Calculated properties

## Zn2MgSe3 in No. 9
DFT (r2SCAN) results
remark: signs depend on the cell's orientation
piezoelectric coefficient e11: 0.08 C/m²
piezoelectric coefficient e12: -0.08 C/m²
piezoelectric coefficient e13: 0.00 C/m²
piezoelectric coefficient e15: 0.05 C/m²
piezoelectric coefficient e24: 0.05 C/m²
piezoelectric coefficient e26: -0.07 C/m²

## Cu4Zr3Si4 in No. 71
DFT (r2SCAN) results
electron-phonon interaction constant λel-ph: 0.46
relative contribution of the three lowest phonon branches to λ: 35 %
critical temperature for superconductivity: 0.70 K
Tc^aniso: 0.77 K
critical temperature Tc estimated with McMillan's equation: 0.86 K
superconducting transition temperature from the Allen–Dynes formula: 0.87 K

## SnBi2BaS6 in No. 146
r2SCAN+rVV10 and r2SCAN results
main Raman peak position: 53 1/cm
percentage contribution of the strongest mode to the total integrated Raman intensity: 16
scattering efficiency of the strongest Raman line: 5300 ×10⁻⁹ per cm per sr
total Raman scattering efficiency S: 34000 ×10⁻⁹ per cm per sr
directionally averaged high-frequency permittivity: 9.43

## Cr5AlSe8 in No. 216
DFT (r2SCAN) results
one-dimensional rms displacement of Al atoms at 298 K: 0.087 Å
one-dimensional rms displacement of Cr atoms at 298 K: 0.087 Å
one-dimensional rms displacement of Se atoms at 298 K: 0.086 Å